Task: estimate the HSE06 result for BaSrPb4O6 (Amm2).
Answer: density 7.444 g/cm³, mean distance to the nearest neighbour 2.261 Å, lattice constant a 7.985 Å, lattice constant b 6.315 Å, lattice constant c 10.17 Å and mean distance from the Pb site to its 3 nearest neighbours 2.209 Å